DFT results

## CaSiN2 (I-42d), point defect Bi(Si), 1 in 16
DFT-HSE06 results
computed widest gap near the Fermi level: 1.859 eV
computed gap between filled and empty levels: 1.228 eV
net spin moment of the cell: 1 μB
largest spin moment on one atom: 0.165 μB
experiment: undoped CaSiN2 (orthorhombic, Pbca): optical gap = 4.16 eV (powder, diffuse reflection spectrum)

## Ba2SiSSe3 (P21/m), P substituting for Se (site 1 of 2), 8.33% P
HSE03 results
computed widest gap near the Fermi level: 1.853 eV
computed gap between filled and empty levels: 1.039 eV
net spin moment of the cell: 1 μB
largest spin moment on one atom: 0.402 μB

## BaSi4O9 (P-6c2)
DFT-HSE06 results
computed widest gap near the Fermi level: 6.211 eV
computed gap between filled and empty levels: 6.211 eV

## GeS2 (P42/nmc)
B3LYP results
computed widest gap near the Fermi level: 2.686 eV
computed gap between filled and empty levels: 2.686 eV
experiment: GeS2 (phase not stated): band gap = 3.4 eV

## Sc2InN3 (P2/m), point defect Ga(In), 1 in 4
r²SCAN+D3(BJ) results
computed widest gap near the Fermi level: 1.197 eV
computed gap between filled and empty levels: 1.197 eV

## Sr2Ti3O8 (C2/m), In substituting for Ti (site 2 of 2), 1 in 6
DFT-HSE06 results
computed widest gap near the Fermi level: 2.324 eV
computed gap between filled and empty levels: 2.071 eV
net spin moment of the cell: 1 μB
largest spin moment on one atom: 0.500 μB

## Cd3Sn3WO12 (R3), point defect V(Cd)^×, 38-atom cell
DFT-PBEsol results
remark: doubtful
computed widest gap near the Fermi level: 1.408 eV

## Cs2LiMnO4 (Cmc21), point defect F(O) (site 2 of 3), 1 in 16
r²SCAN+rVV10 results
computed widest gap near the Fermi level: 1.734 eV
computed gap between filled and empty levels: 1.734 eV

## Pb3SSeTe (P21/m), point defect P(Se), 1 in 4
DFT-HSE06 results
computed widest gap near the Fermi level: 1.040 eV
computed gap between filled and empty levels: 0.000 eV

## ordered Cd0.625Zn0.375Se (Cm)
HISS results
computed widest gap near the Fermi level: 2.075 eV
computed gap between filled and empty levels: 2.075 eV

## BaCoP2O7 (P-1)
HSEsol results
computed widest gap near the Fermi level: 4.686 eV
computed gap between filled and empty levels: 4.686 eV
largest spin moment on one atom: 2.680 μB

## CaF2 (Pnma)
DFT-HSE06 results
computed widest gap near the Fermi level: 10.09 eV
computed gap between filled and empty levels: 10.09 eV
experiment: CaF2 (Fm-3m): band gap = 12.6 eV